DFT results

| Crystal | Space group | Method | Result |
|---|---|---|---|
| tetragonal AgMg2Rh | P4/mmm, no. 123 | DFT (r2SCAN) | silver electric field gradient (V_zz) 8.75 ×10²¹ V/m²; asymmetry parameter η of the Ag EFG tensor 0.00 |
| trigonal Br6MnSnTl | P312, no. 149 | r²SCAN+U+rVV10 | electron density-of-states effective mass 8.0 m_e; effective density of states in the conduction band at 300 K 5.7e+20 cm⁻³; CB1–CB2 separation within the CBM spin channel 2.78 eV; m_h 9.9 m_e; hole DOS effective mass 10 m_e; hole effective density of states (Nv) at 300 K 8.2e+20 cm⁻³ |
| rhombohedral Ag2InMg4Pd | R-3m, no. 166 | DFT (r2SCAN) | CIELAB lightness 92; CIELAB a* -2; CIELAB b* 1; CIELAB chroma C* 2 |
| tetragonal AsGaRu2 | P4/mmm, no. 123 | DFT (r2SCAN) | Ru 4d orbital occupancy per atom 7.4; centroid of the occupied Ru 4d PDOS (E_F = 0) -2.76 eV; Ga 4s orbital occupancy per atom 1.0; centroid of the occupied Ga 4s PDOS (E_F = 0) -7.88 eV; Ga 4p orbital occupancy per atom 2.0; centroid of the occupied Ga 4p PDOS (E_F = 0) -4.53 eV |
| ScNi2Pt | P4/mmm | r²SCAN + spin-orbit coupling | anisotropy constant K -1.76 MJ/m³; magnetocrystalline energy -0.30 meV per magnetic atom; spin magnetization 0.14 T |
| tetragonal CuNi9Ta2 | P4/mmm, no. 123 | DFT (r2SCAN) | Drude plasma energy ħΩ_p 2.53 eV; rms band velocity at the Fermi level 2.43 ×10⁵ m/s; ρλ 24.4 ×10⁻¹⁶ Ω m²; lowest Drude plasma frequency 2.10 eV; highest plasma frequency ω_p in any direction 2.72 eV; ρ × λ (best axis) 21.1 ×10⁻¹⁶ Ω m² |
| monoclinic Ga2Pd8Si | C2/m, no. 12 | DFT (r2SCAN) | C_abs/V of a small sphere in water (400–700 nm) 19 μm²/μm³; C_abs/V of a small sphere in water (700–1350 nm) 5.3 μm²/μm³ |
| tetragonal Nb5VW2 | I4/mmm, no. 139 | DFT (r2SCAN) | Drude plasma energy ħΩ_p 4.91 eV; rms band velocity at the Fermi level 3.89 ×10⁵ m/s; ρλ 8.93 ×10⁻¹⁶ Ω m²; lowest Drude plasma frequency 4.86 eV; highest plasma frequency ω_p in any direction 5.00 eV; ρ × λ (best axis) 8.93 ×10⁻¹⁶ Ω m² |
| cubic HgSc2Se4 | Fd-3m, no. 227 | r²SCAN+rVV10 | asymmetry parameter η of the Se EFG tensor 0.00 |
| rhombohedral Bi3Cs3Se8U | R-3m, no. 166 | r²SCAN+rVV10 | ΔH_f -1.05 eV atom⁻¹ |
| trigonal CrCsO6Os | P312, no. 149 | DFT (r2SCAN) | energy separation to the next valence band of the same spin 0.00 eV |
| VFeRu2 | P4/mmm | DFT (r2SCAN) | V–Ru nearest-neighbor distance 2.57 Å; Fe–Ru nearest-neighbor distance 2.60 Å |
| zincblende AlN | - | r²SCAN + spin-orbit coupling | valence-band spin-orbit splitting Δ_SO 0.019 eV; valence-band spin splitting 0.00 meV; CB spin splitting 0.00 meV |
| triclinic Cl14Sn2W3 | P1, no. 1 | r²SCAN+U+rVV10 | magnetization M 0.00 μB per atom |
| monoclinic Ga2In2Sn | C2/m, no. 12 | DFT (r2SCAN) | Fermi-level density of states g(E_F) in the presence of SOC 0.37 per eV per atom |
| orthorhombic B4Co5Sc2 | Fmmm, no. 69 | DFT (r2SCAN) | atomic volume 10.3 A^3/atom |